Simulation summary

Within r2SCAN+rVV10, Fe1 H2 Mg9 O12 in P3m1 is found to have a largest atomic moment of 2.70 μB, a magnetisation of 0.00 T and a lead of parallel spins over the best other order of -201 meV per magnetic atom.
Within r2SCAN+rVV10, Cr1 Cu1 Pt3 S5 in P1 (remark: the magnetic order is undecided) is found to have a largest atomic moment of 2.78 μB, a magnetisation of 0.00 T, a size of the spin polarisation at Fermi level of 19 % and a lead of parallel spins over the best other order of -2 meV per magnetic atom.
Within r2SCAN meta-GGA, Cu2 La1 V2 in I4/mmm is found to have a largest atomic moment of 1.91 μB, a magnetisation of 0.00 T, a size of the spin polarisation at Fermi level of 0.00 % and a lead of parallel spins over the best other order of -183 meV per magnetic atom.
Within r2SCAN meta-GGA, LaRuSiO5 in R-3m (remark: the magnetic order is undecided) is found to have a largest atomic moment of 0.57 μB, a magnetisation of 0.12 T, a size of the spin polarisation at Fermi level of 100 % and a lead of parallel spins over the best other order of 1 meV per magnetic atom.
Within r2SCAN+U, Ce1 Cl3 F3 Mn1 in Cc is found to have a largest atomic moment of 4.15 μB, a magnetisation of 0.32 T and a lead of parallel spins over the best other order of 2 meV per magnetic atom.
Within r2SCAN meta-GGA, Mg1 O2 V1 in Fd-3m is found to have a largest atomic moment of 2.11 μB, a magnetisation of 0.00 T and a lead of parallel spins over the best other order of -315 meV per magnetic atom.
Within r2SCAN meta-GGA, MgRu in P321 (remark: the magnetic order is undecided) is found to have a largest atomic moment of 0.36 μB, a magnetisation of 0.00 T, a size of the spin polarisation at Fermi level of 0.00 % and a lead of parallel spins over the best other order of -1 meV per magnetic atom.
Within r2SCAN meta-GGA, Ba1 Se4 V1 in P-1 (remark: the magnetic order is undecided) is found to have a largest atomic moment of 1.41 μB, a magnetisation of 0.02 T and a size of the spin polarisation at Fermi level of 15 %.
NaNi4O8 in C2/m was studied in r2SCAN meta-GGA, where its largest atomic moment equals 0.31 μB, its magnetisation equals 0.09 T, its size of the spin polarisation at Fermi level equals 100 % and its lead of parallel spins over the best other order equals 4 meV per magnetic atom.
Within r2SCAN meta-GGA, Ba3 Ir2 O12 Y2 in Pn-3m (remark: the magnetic order is undecided) is found to have a largest atomic moment of 1.11 μB and a magnetisation of 0.00 T.
Within r2SCAN meta-GGA, SrV2O4Se2 in P-1 (remark: the magnetic order is undecided) is found to have a largest atomic moment of 1.19 μB, a magnetisation of 0.22 T, a size of the spin polarisation at Fermi level of 97 % and a lead of parallel spins over the best other order of 0.0 meV per magnetic atom.
Al2 Ga2 In2 Mn3 Te12 in Pmm2 was studied in r2SCAN+rVV10, where its largest atomic moment equals 4.32 μB, its magnetisation equals 0.00 T and its lead of parallel spins over the best other order equals -90 meV per magnetic atom.
Within r2SCAN meta-GGA, B3 Bi1 Sc4 in Cm (remark: the magnetic order is undecided) is found to have a largest atomic moment of 0.12 μB, a magnetisation of 0.01 T and a size of the spin polarisation at Fermi level of 2 %.
Within r2SCAN meta-GGA, Pt1 Te4 Ti1 in P-3m1 (remark: the magnetic order is undecided) is found to have a largest atomic moment of 0.22 μB, a magnetisation of 0.01 T, a size of the spin polarisation at Fermi level of 54 % and a lead of parallel spins over the best other order of 0.1 meV per magnetic atom.
Ag2MnSe3S in P21/m was studied in r2SCAN+rVV10, where its largest atomic moment equals 4.12 μB, its magnetisation equals 0.00 T, its size of the spin polarisation at Fermi level equals 0.00 % and its lead of parallel spins over the best other order equals -24 meV per magnetic atom.
Ni2P2O7 (nickel pyrophosphate) in P-31m was studied in r2SCAN+U, where its largest atomic moment equals 1.73 μB, its magnetisation equals 0.00 T and its lead of parallel spins over the best other order equals -8 meV per magnetic atom.
MnFeAl in P4/mmm was studied in r2SCAN meta-GGA, where its largest atomic moment equals 3.36 μB, its magnetisation equals 1.67 T, its size of the spin polarisation at Fermi level equals 43 % and its lead of parallel spins over the best other order equals 24 meV per magnetic atom.
Cr5 N2 Zn1 in C2/m was studied in r2SCAN meta-GGA, where its largest atomic moment equals 2.48 μB, its magnetisation equals 0.00 T and its size of the spin polarisation at Fermi level equals 0.00 %.
Within r2SCAN meta-GGA, Al2 Fe1 Ge1 in Pna21 is found to have a largest atomic moment of 1.37 μB, a magnetisation of 0.00 T, a size of the spin polarisation at Fermi level of 0.00 % and a lead of parallel spins over the best other order of -27.1 meV per magnetic atom.
Within r2SCAN meta-GGA, Co1 Sn1 in P4/nmm is found to have a largest atomic moment of 1.77 μB, a magnetisation of 0.50 T, a size of the spin polarisation at Fermi level of 24 % and a lead of parallel spins over the best other order of 35 meV per magnetic atom.
F1 Nb1 O1 in P4/mmm was studied in r2SCAN meta-GGA (remark: the magnetic order is undecided), where its largest atomic moment equals 0.62 μB, its magnetisation equals 0.10 T, its size of the spin polarisation at Fermi level equals 49 % and its lead of parallel spins over the best other order equals 4 meV per magnetic atom.
Within r2SCAN+U, F6 Mg1 Sr1 V1 in Cccm is found to have a largest atomic moment of 2.22 μB, a magnetisation of 0.00 T and a lead of parallel spins over the best other order of -52.5 meV per magnetic atom.
Bi1 Ni1 O6 Y2 in P-1 was studied in r2SCAN+U+rVV10 (remark: the magnetic order is undecided), where its largest atomic moment equals 1.68 μB, its magnetisation equals 0.17 T, its size of the spin polarisation at Fermi level equals 27 % and its lead of parallel spins over the best other order equals 0.0 meV per magnetic atom.
Within r2SCAN+rVV10, Fe4 S2 Se3 Sn1 in P21/m is found to have a largest atomic moment of 3.11 μB, a magnetisation of 0.00 T and a size of the spin polarisation at Fermi level of 0.00 %.
Within r2SCAN meta-GGA, Ba1 F11 Fe1 Mn3 in C2 is found to have a largest atomic moment of 4.23 μB, a magnetisation of 0.00 T and a lead of parallel spins over the best other order of -73 meV per magnetic atom.
Co4 Ge3 Pd4 Sn1 in Amm2 was studied in r2SCAN meta-GGA, where its largest atomic moment equals 1.69 μB, its magnetisation equals 0.00 T, its size of the spin polarisation at Fermi level equals 0.00 % and its lead of parallel spins over the best other order equals -53 meV per magnetic atom.
SrCuO2 in Cmcm was studied in r2SCAN+U, where its largest atomic moment equals 0.58 μB, its magnetisation equals 0.00 T and its lead of parallel spins over the best other order equals -158 meV per magnetic atom.
Within r2SCAN+rVV10, Cu2 Mo1 O6 in C2/m (remark: the magnetic order is undecided) is found to have a largest atomic moment of 0.65 μB, a magnetisation of 0.00 T and a lead of parallel spins over the best other order of -42 meV per magnetic atom.
Al1 Co6 Ge1 in P4/mmm was studied in r2SCAN meta-GGA, where its largest atomic moment equals 1.98 μB, its magnetisation equals 1.18 T, its size of the spin polarisation at Fermi level equals 15 % and its lead of parallel spins over the best other order equals 150 meV per magnetic atom.
Within r2SCAN meta-GGA, Al2 Nb1 O5 in P63/mmc is found to have a largest atomic moment of 0.28 μB, a magnetisation of 0.01 T, a size of the spin polarisation at Fermi level of 41 % and a lead of parallel spins over the best other order of -20 meV per magnetic atom.
Within r2SCAN meta-GGA, SrCoPdP2 in C2/m (remark: the magnetic order is undecided) is found to have a largest atomic moment of 0.88 μB, a magnetisation of 0.00 T, a size of the spin polarisation at Fermi level of 0.00 % and a lead of parallel spins over the best other order of -0.5 meV per magnetic atom.
Within r2SCAN+rVV10, P1 Sb1 V1 in Cm is found to have a largest atomic moment of 1.25 μB, a magnetisation of 0.00 T, a size of the spin polarisation at Fermi level of 0.00 % and a lead of parallel spins over the best other order of -50 meV per magnetic atom.